Simulation summary

* CuSnO2 in No. 99: rev-vdW-DF2 bulk modulus K 36 GPa
* HfRhGe in P-62m, -2% uniaxial strain along [0001]: PBE cell volume per atom 16.6 Å^3/atom
* Ge2SbS2I3 in No. 63: HSE06@PBE calculated Eg 1.36 eV
* Sc2TiSiO7 in No. 8, uniaxial [100] strain of +1%, laterally clamped: PBEsol (remark: doubtful) electron effective mass 3.07 m0
* TaW in No. 65, uniaxial strain ε = -3% along [010]: r2SCAN a 3.255 Å, unit-cell edge length b 4.476 Å, c lattice constant 4.594 Å, density 18.10 g/cc, average nearest-neighbor distance 2.767 Å, shortest W nearest-neighbour distance 2.767 Å
* GeSi3 in P3m1, -2.4% biaxial strain in the (0001) plane: GFN1-xTB (tight binding) (remark: doubtful: the gap is so narrow that the bands may be inverted) harmonic mean of the directional hole effective masses 0.330 m0
* CdSnO2 in No. 11: PW91 electron effective mass 0.43 m0
* 24R-SiC, (0001) plane strained biaxially by +2.4%: PBE E_strained − E_unstrained 20.49 meV atom⁻¹, avg. in-plane stress (+ = tension) 12.50 GPa